Crystal & Case & Theory & Remark & Initial-state Ga 1s binding-energy shift (relative to its element's mean in the defect-free film) [eV] & Initial-state Ga 1s binding-energy shift (relative to the same atom without the defect) [eV] \\
\hline
InGaZnO$_4$ in the amorphous phase & Ga atom (bonded to 5 O; 3.84 Å from the defect) at an O vacancy (charge +2; the missing O was bonded to 2 In and 1 Zn; nearest metals Zn at 2.0 Å, In at 2.1 Å, In at 2.3 Å, Zn at 2.7 Å and Zn at 3.1 Å) & r2SCAN & not checked against measurements; a learned potential made the glass; without the cell's charged background, about 0.2 eV higher per unit of positive charge; with the core hole its sign may differ & -0.02 & -0.04 \\